Calculated properties

Compound & System & Theory & Remark & Result \\
\hline
bare TiN(100) & H2 adsorbed on a full inhibitor layer of thiophene (bound by thiophene → C4H3S* + ½ H2; 3.9 per nm²), 1.78 nm² cell & rev-vdW-DF2//r2SCAN+rVV10 & r2SCAN+rVV10 missed its lab check on layers' densities and losses & ΔE_ads for the molecularly adsorbed state (negative = stable) -0.19 eV \\
amorphous MoO3 with 4.1 OH/nm² (model of the native oxide on Mo) & reaction MoCl5 → MoCl4* + Cl* at a full inhibitor layer of acetic acid (bound by AcOH + OH* → C2H3O2* + H2O; 4.1 per nm²), simulation cell cross-section 1.46 nm² & optB88-vdW//r2SCAN+rVV10 & not checked against measurements; a product has no bond to the surface, and might desorb; a structure isn't fully relaxed; may be too low, as electrons probably enter the slab's coarsely sampled conduction band; one patch of a glass that a learned potential made; the reference layer relaxed to a lower form & reaction energy from the separated reactants to the adsorbed products -1.59 eV \\